Within HISS, CaZr2Co2 (space group I4/mmm) is found to have a volume per atom of 19.7 A^3/atom.